Computed values

We ran r2SCAN on C1 Hf2 N3 Ti2 (Pmm2, #25) and found that its density of states within about 0.2 eV of the Fermi energy is 0.357 states/eV per atom.
We ran HISS on Cd1 Se1 Sn1 (P3m1, #156) and found that its density of states within about 0.2 eV of the Fermi energy is 0.284 states/eV per atom and its mean Fermi velocity ⟨vF⟩ is 8.531 10⁵ m/s.
When C2 W1 (R-3m, #166) (keeping the WB2 lattice) is calculated with r2SCAN+SOC, the density of states within about 0.2 eV of the Fermi energy is 0.384 states/eV per atom.
We ran r2SCAN on MoGe (P213) and found that its density of states within about 0.2 eV of the Fermi energy is 0.686 states/eV per atom.
When Rb2NaZnF6 (Fm-3m) is calculated with r2SCAN+SOC (remark: doubtful: the average over energy may be far from the value at the Fermi level itself, and can even change the other way), the density of states within about 0.2 eV of the Fermi energy is 0.857 states/eV per atom.
When Ag2 Ca1 In1 (Fm-3m, #225) (keeping the YAg2In lattice) is calculated with r2SCAN+SOC, the density of states within about 0.2 eV of the Fermi energy is 0.408 states/eV per atom.
When B1 In1 Sb2 (P-4m2, #115) (+1.6% axial strain along [001] at fixed cross-section) is calculated with LDA, the density of states within about 0.2 eV of the Fermi energy is 0.125 states/eV per atom, the energy relative to the unstrained structure is 2.020 meV per atom and the uniaxial normal stress (compression negative) is 1.794 GPa.
We ran r2SCAN on Mo1 Nb1 Ru1 (P4/nmm, #129) and found that its density of states within about 0.2 eV of the Fermi energy is 0.680 states/eV per atom, its directionally averaged bare plasma frequency is 4.688 eV, its in-plane Drude plasma frequency is 4.873 eV, its bare c-axis plasma frequency ωp,c is 4.293 eV, its direction-averaged resistivity scaling figure of merit (ρ0λ) is 10.97 10⁻¹⁶ Ω m² and its resistivity–mean free path product in the basal plane is 9.872 10⁻¹⁶ Ω m².
When Ag1 Al3 Ba1 (I4mm, #107) (keeping the BaAgGa3 lattice) is calculated with PBEsol, the density of states within about 0.2 eV of the Fermi energy is 0.483 states/eV per atom, the directionally averaged bare plasma frequency is 4.828 eV, the in-plane Drude plasma frequency is 5.084 eV, the direction-averaged resistivity scaling figure of merit (ρ0λ) is 14.03 10⁻¹⁶ Ω m², the resistivity–mean free path product in the basal plane is 12.31 10⁻¹⁶ Ω m² and the ρ0 × λ (∥ c) is 19.43 10⁻¹⁶ Ω m².
When Al2 Nb1 (Pmmn, #59) is calculated with r2SCAN+rVV10, the density of states within about 0.2 eV of the Fermi energy is 0.542 states/eV per atom.
When La4Pd2Zn2BC (I4/mmm) (+1.2% uniaxial strain along [100]) is calculated with HSE06, the density of states within about 0.2 eV of the Fermi energy is 0.472 states/eV per atom, the energy relative to the unstrained structure is 0.517 meV per atom and the uniaxial normal stress (compression negative) is 0.602 GPa.
We ran HSE06 on Bi3 Ga1 P4 (Pm, #6) and found that its density of states within about 0.2 eV of the Fermi energy is 0.153 states/eV per atom.
When Al4 Ni1 (R-3m, #166) is calculated with r2SCAN-L, the density of states within about 0.2 eV of the Fermi energy is 0.378 states/eV per atom.
We ran HSE12s on Al1 Co1 Ir1 Zr1 (F-43m, #216) and found that its density of states within about 0.2 eV of the Fermi energy is 0.214 states/eV per atom, its DOS spin polarization near EF is 99.95 %, its GH is 90.82 GPa, its Young's modulus (Voigt–Reuss–Hill average) is 233.4 GPa, its c11 is 273.5 GPa and its c12 is 134.3 GPa.
We ran HSEsol on Al1 Ni1 Rh2 (P4/mmm, #123) and found that its density of states within about 0.2 eV of the Fermi energy is 0.514 states/eV per atom and its mean Fermi velocity ⟨vF⟩ is 4.469 10⁵ m/s.
We ran AM05 on Ag2TlBSe4 (I-4) and found that its density of states within about 0.2 eV of the Fermi energy is 0.061 states/eV per atom.
We ran r2SCAN on Ag1 Au2 Cu2 Sn1 (P-4m2, #115) and found that its density of states within about 0.2 eV of the Fermi energy is 0.363 states/eV per atom, its directionally averaged bare plasma frequency is 5.918 eV, its in-plane Drude plasma frequency is 5.888 eV, its bare c-axis plasma frequency ωp,c is 5.977 eV, its direction-averaged resistivity scaling figure of merit (ρ0λ) is 13.17 10⁻¹⁶ Ω m² and its resistivity–mean free path product in the basal plane is 12.87 10⁻¹⁶ Ω m².
We ran TM on Co3 Ni1 Rh2 (C2/m, #12) (+2% strain applied along the [001] axis) and found that its density of states within about 0.2 eV of the Fermi energy is 1.127 states/eV per atom, its DOS spin polarization near EF is -40.54 % and its largest local magnetic moment (spin contribution) is 1.929 μ_B.
We ran r2SCAN+rVV10 on black P (Cmce) (+3% shear strain between [100] and [001]) and found that its density of states within about 0.2 eV of the Fermi energy is 0.015 states/eV per atom, its energy relative to the unstrained structure is 3.478 meV per atom and its tangential stress is 1.880 GPa.
When In2 S1 Si1 (R-3m, #166) is calculated with LDA, the density of states within about 0.2 eV of the Fermi energy is 0.435 states/eV per atom and the mean Fermi velocity ⟨vF⟩ is 7.701 10⁵ m/s.
When Mg2La3Ag (P4/mmm) is calculated with r2SCAN+D3(BJ)-ATM, the density of states within about 0.2 eV of the Fermi energy is 0.936 states/eV per atom.
We ran r2SCAN on AlB2-type yttrium disilicide (+0.8% strain applied along the [0001] axis) and found that its density of states within about 0.2 eV of the Fermi energy is 0.551 states/eV per atom, its mean Fermi velocity ⟨vF⟩ is 7.399 10⁵ m/s, its energy relative to the unstrained structure is 0.482 meV per atom and its uniaxial normal stress (compression negative) is 0.978 GPa.
When Si1 Y2 (Cmcm, #63) is calculated with r2SCAN+SOC, the density of states within about 0.2 eV of the Fermi energy is 0.399 states/eV per atom.
When MoPt2Au (P4/mmm) (on the lattice of MoPt2Cu) is calculated with LDA+SOC, the density of states within about 0.2 eV of the Fermi energy is 0.522 states/eV per atom.
When Cu2 Mg1 Sr1 (R3m, #160) (keeping the SrMgZn2 lattice) is calculated with optB86b-vdW, the density of states within about 0.2 eV of the Fermi energy is 0.492 states/eV per atom and the mean Fermi velocity ⟨vF⟩ is 6.296 10⁵ m/s.
We ran r2SCAN on Cu1 Mo1 (P6_3/mmc, #194) and found that its density of states within about 0.2 eV of the Fermi energy is 1.140 states/eV per atom, its mean Fermi velocity ⟨vF⟩ is 2.695 10⁵ m/s, its directionally averaged bare plasma frequency is 4.531 eV, its in-plane Drude plasma frequency is 4.565 eV, its bare c-axis plasma frequency ωp,c is 4.462 eV and its direction-averaged resistivity scaling figure of merit (ρ0λ) is 7.986 10⁻¹⁶ Ω m².
We ran N12 on Ge5Sn3 (R3m) and found that its density of states within about 0.2 eV of the Fermi energy is 0.075 states/eV per atom.
When Cu1 La1 Pd1 Zn1 (R3m, #160) is calculated with PBEsol, the density of states within about 0.2 eV of the Fermi energy is 0.604 states/eV per atom and the mean Fermi velocity ⟨vF⟩ is 4.898 10⁵ m/s.
We ran MS-PBEl on Ir1 Pt4 (I4/m, #87) (+1% strain applied along the [110] axis) and found that its density of states within about 0.2 eV of the Fermi energy is 1.457 states/eV per atom, its energy relative to the unstrained structure is 1.194 meV per atom and its uniaxial normal stress (compression negative) is 2.489 GPa.
When unstrained MnCo2Sn (L2_1, Fm-3m) is measured, the ordered moment is 4 μB (for Mn). When Heusler MnCo2Sn (under biaxial strain of +3% in the (001) plane, other dimensions fixed) is calculated with r2SCAN, the density of states within about 0.2 eV of the Fermi energy is 0.639 states/eV per atom, the mean Fermi velocity ⟨vF⟩ is 3.787 10⁵ m/s, the DOS spin polarization near EF is -20.01 %, the largest local magnetic moment (spin contribution) is 3.586 μ_B, the energy relative to the unstrained structure is 25.47 meV per atom and the mean in-plane stress σ∥ (positive = tensile) is 9.505 GPa.
When unstrained CoFe (Pm-3m) is measured, the ordered moment is 2.9 μB (for Fe). We ran PBEsol on B2 CoFe (+1.2% (110) biaxial strain) and found that its density of states within about 0.2 eV of the Fermi energy is 0.785 states/eV per atom, its mean Fermi velocity ⟨vF⟩ is 3.713 10⁵ m/s, its DOS spin polarization near EF is -59.73 %, its largest local magnetic moment (spin contribution) is 2.789 μ_B, its energy relative to the unstrained structure is 4.242 meV per atom and its mean in-plane stress σ∥ (positive = tensile) is 5.011 GPa.
When L12 Pt3Sn (Pm-3m, #221) (under biaxial strain of +1% in the (111) plane, other dimensions fixed) is calculated with HSE06, the density of states within about 0.2 eV of the Fermi energy is 0.234 states/eV per atom, the mean Fermi velocity ⟨vF⟩ is 3.501 10⁵ m/s, the energy relative to the unstrained structure is 4.852 meV per atom and the mean in-plane stress σ∥ (positive = tensile) is 4.670 GPa.